Computed values

C9H5N in P-1, +1.5% biaxial strain in the (001) plane by vdW-DF-cx (remark: doubtful) => hole mass (harmonic mean over directions) 2.893 m_e
BeMg3SeTe3 in Amm2 by r2SCAN => hole mass (harmonic mean over directions) 0.438 m_e, shear modulus (Hill average) 18.21 GPa, Young's modulus (Hill average) 48.14 GPa, Poisson's ratio (Hill average) 0.322, longitudinal speed of sound in a polycrystal 4.215 km/s
HgWF6 in R-3m by r2SCAN => hole mass (harmonic mean over directions) 2.031 m_e
SrC2 in C2/m by r2SCAN (remark: doubtful) => hole mass (harmonic mean over directions) 3.411 m_e
InGa6P5As2 in R3m by PBEsol => hole mass (harmonic mean over directions) 0.215 m_e
CO2 in Cmce, P = 0.5 GPa by SOGGA11 => hole mass (harmonic mean over directions) 3.085 m_e
C6H6N2O2Te in P-1, P = 1 GPa by r2SCAN+D3(BJ) => hole mass (harmonic mean over directions) 1.872 m_e
CsRbPtCl4Br2 in I-4m2 by MS-PBEl => hole mass (harmonic mean over directions) 2.662 m_e